Q: What does transition-state theory on rev-vdW-DF2//r2SCAN+rVV10 give for the reaction Ru(EtCp)2 → C14H17Ru* + H* (by C-H scission, with the H going to the surface's O; Ru(EtCp)2 = bis(ethylcyclopentadienyl)ruthenium) at a full inhibitor layer of butanethiol (bound by BuSH → C4H9S* + ½ H2; 5.7 per nm²), less one molecule per cell, on Ru(0001) with a (2×2) overlayer of 0.25 ML O in hcp hollow sites (cell footprint 1.76 nm², gas pressure set to 10 Pa) (remark: not checked against measurements; from a constrained structure, not a true saddle; the inhibitors move aside, over an unknown barrier; the reference layer relaxed to a lower form; with estimated vibrations)?
A: The common logarithm of the forward reaction rate coefficient (per second, from the adsorbed state) at 250 °C is -21.7.